{"formula": "the product complex of the gas-phase abstraction NbF5 + H → NbF4 + HF", "case": "doublet", "xc": "ωB97X-D3(BJ)", "ΔS(298 K, 1 bar) relative to separated reactants [J/(mol K)]": -66.3, "net Hirshfeld charge on the first reactant moiety [e]": -0.24, "summed atomic spin populations Σρ_spin of the reactant 1 fragment": 1.00}
{"formula": "amorphous indium gallium zinc oxide with an atomic ratio of In:Ga:Zn = 4:2:3", "case": "O atom (bonded to 3 In; 2.88 Å from the defect) at an O vacancy holding one H (charge +1; as H on metal; the missing O was bonded to 3 In; nearest metals In at 2.0 Å, In at 2.2 Å, In at 2.2 Å, Ga at 3.0 Å and Zn at 3.1 Å)", "xc": "LAK on r2SCAN geometries", "remark": "such values missed their lab check; a learned potential made the glass", "¹⁷O NMR quadrupolar coupling parameter C_Q [MHz]": 5.05}
{"formula": "bare (110) face of NiAl", "case": "surface Al atom (bonded to 6 Ni and 3 Al, and to Cl of the adsorbate; 0.2 Å above the adsorbate-free surface's top heavy atom; one of 4 alike) beside reacted SnCl4 (split into Cl3Sn (on Al and Ni) and Cl (on Al and Ni)), areal coverage of 1.08 per square nanometer", "xc": "RPBE ΔSCF on r2SCAN+rVV10 geometries", "remark": "its lab check passed, but had no case like this; its calibration, in a metal, may not carry over; other products may be lower", "binding energy of the Al 2p3/2 photoemission line (zero at the Fermi level, calibrated using one measured line) [eV]": 72.84}
{"formula": "C (carbon)", "sg": "#227", "case": "selenium on a carbon site at a coherent twin boundary (CTB) on (111), defect charge of 0", "xc": "r2SCAN", "net atomic charge of Se from Bader analysis, site nearest the fault plane [e]": 0.98, "shortest interatomic distance from Se at the site adjacent to the fault plane (closest site) [Å]": 1.798, "QTAIM charge of Se at a site remote from the fault [e]": 1.03, "distance between Se and its closest neighboring atom, far from the fault [Å]": 1.817, "defect relaxation volume away from the fault, in the bulk-like region [Å3]": 12.9}
{"formula": "an O vacancy in amorphous In-Ga oxide (In:Ga = 1:1)", "xc": "HSE06", "remark": "a learned potential made the glass; not checked against measurements; the RPA puts such levels lower in energy; some of its traps are shallow in r2SCAN, and may ionise in a larger cell", "standard deviation among sites of the thermodynamic charge transition level (+2/0) [eV]": 0.43, "site-to-site variation (standard deviation) of the +2/0 level, after any energetically favorable hop at each charge [eV]": 0.40, "standard deviation over sites of the +2/0 transition level, both charges at one site [eV]": 0.36}
{"formula": "Mo(CO)6 surface species on a Mo3Si(110) slab with silicon termination", "xc": "RPBE//rev-vdW-DF2", "remark": "the same calculation in rev-vdW-DF2 missed its lab check", "ΔE_ads (negative for stable adsorption) [eV]": 0.34, "formation energy taking Mo(s), CH4(g), H2O(g) and H2(g) as the reference states [eV]": 12.10}
{"formula": "single molybdenum atom on the (111) face of iridium", "xc": "r2SCAN+rVV10", "remark": "this method missed its lab check on barriers", "hopping diffusion barrier E_hop along the lowest-barrier direction [eV]": 0.575}
{"formula": "bare (100) face of TiN", "case": "reaction Ru(EtCp)2 → C14H17Ru* + H* (by C-H scission, on the surface's metal atoms; Ru(EtCp)2 = bis(ethylcyclopentadienyl)ruthenium) at a full inhibitor layer of aniline (bound by aniline → C6H6N* + ½ H2; 4.5 per nm²), 1.78 nm² supercell", "xc": "optB88-vdW//r2SCAN+rVV10", "remark": "not checked against measurements; from a constrained structure, not a true saddle", "transition-state energy relative to the separated reactants [eV]": 2.30, "energy barrier with respect to the adsorbed state [eV]": 3.01, "increase in TS energy caused by the inhibitor, relative to the uninhibited surface, each at its best site [eV]": 2.09}
{"formula": "single Ir atom adsorbed on the Mo(110) surface at a biaxial tensile strain of 1.5%", "xc": "RPBE", "remark": "the same calculation in r2SCAN+rVV10 missed its lab check on metal adatoms", "E_ads (vs. isolated atom, negative = bound) [eV]": -6.731}
{"formula": "H3PO4-assisted Si-O hydrolysis step in aqueous etching of SiO2 (modeled by the Si(OH)F2-OSi(OH)3 cluster)", "case": "3 extra explicit H2O, [etchant] = 1 M, associative pathway", "xc": "ωB97M-V/SMD//B3LYP-D4", "remark": "this method missed its lab check", "Gibbs free energy change at 25 °C on going from the separated reactants to transition state 4 (breaking of the Si-O bond) [kJ mol⁻¹]": 56.7, "ΔG(separated reactants → product complex) at 25 °C [kJ mol⁻¹]": 19.8}
{"formula": "amorphous InGaZnO4 (cooled at 3 K/ps)", "case": "Ga atom (with a share of the trapped electrons; neighbours O at 1.86, 1.91 and 1.93 Å; nearest metal In at 2.80 Å; 1.83 Å from the defect) at an O vacancy holding one H (charge -1; as H on metal; the missing O was bonded to 1 In, 1 Ga and 1 Zn; nearest metals In at 1.7 Å, Ga at 1.8 Å, Zn at 2.1 Å, Zn at 2.8 Å and Ga at 3.1 Å)", "xc": "r2SCAN", "remark": "not checked against measurements; a learned potential made the glass; metals trap two of the electrons, and in HSE06 such forms are almost never as stable as charge +1; without the cell's charged background, about 0.2 eV higher per unit of positive charge; with the core hole its sign may differ", "initial-state contribution to the Ga 1s binding energy shift from the average over Ga atoms in the defect-free film [eV]": 0.31, "initial-state gallium 1s core-electron binding energy minus that of the same atom without the defect [eV]": 0.11}
{"formula": "Ru", "sg": "P63/mmc", "case": "C migration by the interstitial mechanism", "xc": "PBEsol on rescaled r2SCAN geometries", "remark": "the same calculation in r2SCAN missed its lab check on diffusivities", "migration energy E_m along [001] excluding zero-point energy [eV]": 1.58, "migration energy E_m along [001] including r2SCAN ZPE [eV]": 1.58}
{"formula": "amorphous Ga-Zn oxide (Ga:Zn = 1:5)", "case": "Zn atom (bonded to 4 O; 3.57 Å from the defect) at an O vacancy (charge +2; the missing O was bonded to 4 Zn; nearest metals Zn at 1.9 Å, Zn at 2.4 Å, Zn at 2.7 Å, Zn at 2.8 Å and Ga at 3.1 Å)", "xc": "LAK on r2SCAN geometries", "remark": "such values missed their lab check; a learned potential made the glass; includes a lasting rearrangement of the glass", "⁶⁷Zn C_Q [MHz]": 13.9}
{"formula": "an O vacancy near the interface of SiO2 on Si(001) (model 3)", "case": "5.6 Å into the amorphous SiO2 from interface 1, at a site bonded to 2 Si", "xc": "r2SCAN", "remark": "one site in one model; shallow levels aren't counted", "equilibrium charge state for any Fermi level position in the Si gap [e]": 0.00}
{"formula": "tBuSH adsorbed on bare Cu(111)", "case": "1.14 intact molecules per nm²", "xc": "r2SCAN+rVV10", "substrate deformation energy E_def,sub [eV]": 0.06, "E_def(adsorbate) [eV]": 0.03, "interaction energy of the strained adsorbate and surface in the distortion/interaction analysis [eV]": -1.11, "nonlocal dispersion component of E_ads [eV]": -0.44}
{"formula": "amorphous HfO2 with 6.7 OH groups per square nanometer", "case": "reaction O-Hf(NMe2)3* + H2O → O-Hf(NMe2)2(OH)* + HNMe2 (co-reactant's ligand exchange; following O-H* + Hf(NMe2)4 → O-Hf(NMe2)3* + HNMe2; the grafted Hf is bonded to one O and one OH of the surface), 1.19 nm² surface cell", "xc": "ωB97M-V//r2SCAN+rVV10", "remark": "r2SCAN+rVV10 missed its lab check on barriers; a barrierless path may exist; one patch of a glass that a learned potential made; the barrier may be largely the molecule's release from another site", "activation energy with respect to the adsorbed reactant [eV]": 0.41, "transition-state energy relative to the separated reactants [eV]": -0.47, "E_b,rev referenced to the adsorbed products [eV]": 1.07, "max(E_j − E_i) over all states i and later states j of the reaction path, including the desorbed state [eV]": 0.66}